At the GGA-PBEsol level, BaPb3O4 in I4mm (-0.75% uniaxial strain along [100]) shows a min. optical phonon freq. at Γ (imag. as negative) of 56.80 1/cm, an average ε∞ of 6.154 and a long-wavelength index of refraction (isotropic average) of 2.481.